Compound  Symmetry  System  Method  Remark  Result  lab value
Ga10InAlTe10Se2  -  2D sheet  PBEsol+D3  -  energy of mixing from InGa5Te5Se and AlGa5Te5Se as such sheets -0.083 meV/atom  -
Ga2InP3(010) surface  Imm2, #44  t_film = 17.7 Å  HSE06@PBE  -  calculated smallest direct gap 2.163 eV  -
ordered Hf0.5Zr0.5O2(010) surface  P21/m, #11  t_film = 7.2 Å  HSE06@PBE  -  calculated smallest direct gap 5.574 eV  -
WNbCN  Pmm2, #25  neutral N monovacancy (VN), 32-atom supercell, elemental reference states  DFT-PBE  -  defect formation energy 3.76 eV  -
ScInNb2O8  P2  neutral O vacancy (next to 1 In, 1 Nb and 1 Sc), 24-atom cell  DFT-PBEsol  -  mean outward shift of the defect site's first shell of neighbours -0.151 Å; largest shift of a host atom 0.956 Å  -
ZnAgLi6  R-3m, #166  neutral Li on the Ag site (LiAg), cell size N_atoms = 32  DFT-PBE  -  density of states within about 0.4 eV of the Fermi level 0.421 states/eV per atom  -
InAl2ScO6  R3, #146  neutral Al monovacancy (VAl) (site 2 of 2), cell size N_atoms = 40  MS2  -  net spin moment of the cell 3 μB; largest spin moment on one atom 0.509 μB  -
CrWGe2Si2  Amm2, #38  -  vdW-DF-C09  doubtful  density of states within about 0.2 eV of the Fermi level 0.177 states/eV per atom  -
HfZr3N4  Pmmm  -  DFT-PBE  -  density of states within about 0.4 eV of the Fermi level 0.321 states/eV per atom  -
AuCeSb2(100) surface  P4/nmm, #129  t_film = 8.8 Å  DFT-PBEsol  -  net moment 0.16 μB/atom  -
rock-salt barium oxide(110) surface  -  t_film = 11.9 Å  HSE06@PBE  -  electron affinity 0.99 eV  BaO (Fm-3m): electron affinity = 0.6 eV (approximate, oxide cathode, photoemission and absorption thresholds)
ordered In1.5Al0.5O3  R3, #146  neutral Al monovacancy (VAl), cell size N_atoms = 40  RPBE+D3  -  net spin moment of the cell 3 μB; largest spin moment on one atom 0.292 μB  -
Ni2CoCl5Br  Cm, #8  -  rev-vdW-DF2  -  volume 20.3 Å³/atom  -
ordered AlAs0.25P0.75  P-43m, #215  -  HSE06@PBE  -  calculated widest gap near the Fermi level 1.980 eV; calculated gap between filled and empty levels 1.980 eV  -
Ni2Fe  I4/mmm, #139  -  MEAM (force field)  -  volume 11.3 Å³/atom  -
SnGeSb2Se2Te3  Cm  (010) surface, 5.9 Å film  rSCAN  doubtful: it includes the strain energy of another functional's geometry  surface energy 0.08 J/m2  -
ordered Ga0.5Al0.5P0.5Sb0.5  Pmm2, #25  neutral P on the Ga site (PGa), 32-atom supercell, elemental reference states  PET-OMat-S (machine-learned potential)  -  defect formation energy 1.67 eV  -
tetragonal Ba122(101) surface  -  t_film = 11.4 Å  DFT-PBEsol  doubtful: it includes the strain energy of another functional's geometry  surface energy 1.34 J/m2  -
ZrSiC2  P3m1, #156  Ga-for-Si substitution (GaSi) (site 1 of 3), 16.7% Ga-doped  DFT-PBE  -  lattice constant a 3.341 Å; lattice constant c 16.99 Å; mean distance from the doped site to its 4 nearest neighbours 2.093 Å; change in volume per atom 1.935 %  -
NbMo  Pm-3m  -  RPBE  -  density of states within about 0.2 eV of the Fermi level 0.583 states/eV per atom; mean Fermi velocity 8.420 10⁵ m/s  -
ordered Hf0.5Ti0.5Si2  P2/c, #13  -  PET-OMAD-S (machine-learned potential)  -  shear modulus (Hill average) 93.50 GPa; Young's modulus (Hill average) 227.9 GPa  -
ordered In0.6Al0.4As(100) surface  Imm2, #44  t_film = 6.3 Å  PET-OMAD-S (machine-learned potential)  -  surface energy 0.63 J/m2  -
AgSe(110) surface  F-43m, #216  t_film = 12.4 Å  DFT-PBEsol  -  work function 5.87 eV  -
AlGa2As3  I-4m2, #119  Ge-for-Al substitution (GeAl), 1 in every 5 substituted  DFT-r2SCAN  doubtful: it includes the strain energy of another functional's geometry  substitution energy 2.20 eV  -
ordered Cd0.4Zn0.6S(11-20) surface  R3m, #160  t_film = 7.9 Å  DFT-PBE  -  mean distance to the nearest neighbour 2.362 Å; distance between the film's outermost nuclei 6.733 Å; shortest distance between two atoms 2.268 Å  -
InAs (indium arsenide)  -  (110) slab, ca. 9 Å thick  DFT-PBEsol  -  calculated band gap 0.83 eV  -
TiCu4P2As2  P4/mmm, #123  Ge-for-P substitution (GeP) (4-fold site), 1 in every 8 substituted  DFT-PBEsol  -  density of states within about 0.4 eV of the Fermi level 0.542 states/eV per atom  -
ordered ZnIn0.5Al1.5O4  Cm, #8  Cu-for-Zn substitution (CuZn) (site 2 of 2), 1 in every 4 substituted  DFT-PBE  -  substitution energy 2.52 eV  -
ordered PbS0.8Se0.2  R-3m, #166  -  DFT-r2SCAN  doubtful  mean electron mass 0.16 m_e  -
VTiS4  P-3m1, #164  Al-for-vanadium substitution (Al_V), (0001)-oriented, in-plane biaxial strain of -2.4%, 1 of 4 sites doped  PET-OMat-S (machine-learned potential)  doubtful: it includes the strain energy of another functional's geometry  substitution energy 1.10 eV  -
ZrCuSiAs  P4/nmm  (100) surface, 3.6 Å film  DFT-PBEsol  -  work function 4.77 eV  -
BiSbTe3  P21/m, #11  2D sheet, number of layers: 2  PBE+D3(BJ)  -  mean distance to the nearest neighbour 3.030 Å; height between the outermost atoms 17.60 Å; mean spacing of the layers 10.12 Å  -